harmonic transition-state theory on r²SCAN+rVV10//rev-vdW-DF2 predicts that the dissociation of adsorbed TaCl₅ into adsorbed TaCl₄ and Cl on the Ta-covered, Si-terminated TaSi₂(101̄2) surface (17.7 Ta nm⁻²) (surface cell area 1.53 nm²) (remark: the same calculation in rev-vdW-DF2 missed its lab check on clean surfaces' barriers; the surface itself rearranges; an adsorbed state may be short-lived; it may split as it lands; the layer has a lower arrangement that the search missed; may be too fast, as any rise to the separated fragments isn't counted) has a base-10 logarithm of the forward reaction rate constant in s⁻¹ at 200 °C of 11.1, a base-10 logarithm of the forward reaction rate constant in s⁻¹ at 300 °C of 11.3 and a base-10 logarithm of the forward reaction rate constant in s⁻¹ at 400 °C of 11.5. harmonic transition-state theory on RPBE//rev-vdW-DF2 predicts that the reaction MoCp2Cl2* → MoCpCl2* + (Cp)* on Mo(110) precovered with 1.7 (Cp) per nm² (surface cell area 1.75 nm²) (remark: an adsorbed state may be short-lived; the path may rise further; only an estimate, as no saddle converged; may be too fast, as any rise to the separated fragments isn't counted) has a base-10 logarithm of the forward reaction rate constant in s⁻¹ at 200 °C of 5.2, a base-10 logarithm of the forward reaction rate constant in s⁻¹ at 300 °C of 6.4 and a base-10 logarithm of the forward reaction rate constant in s⁻¹ at 400 °C of 7.3.